Computed values

With PBEsol, we obtain for a (110)-oriented film of Si2N2O (disilicon dinitride oxide) (ca. 9 Å thick) a theoretical smallest direct gap of 3.825 eV.
Calculations on the (11-20) surface of trigonal LaYO3 (lanthanum yttrium oxide) (P3m1) (9.5 Å thick layer) with HSE06@PBE yield a theoretical smallest direct gap of 4.420 eV.
Calculations on the (110) surface of cubic HfSiO4 (hafnium orthosilicate) (F-43m) (8.7 Å thick layer) with HSE06@PBE yield a theoretical smallest direct gap of 2.469 eV.
With HSE03, we obtain for the rock salt tin(II) telluride(001) surface (Fm-3m) (18.9 Å thick layer) (remark: doubtful: the step to a band edge, which was taken from another method's bands, may not hold here) a theoretical smallest direct gap of 0.393 eV. In experiments on bulk SnTe (Fm-3m), the band gap is 0.3 eV (0 K).